First-principles data

Li2BaMg2Ge2 [R-3m], (01-15) surface; r2SCAN+rVV10; surface energy per unit area 0.81 J m⁻²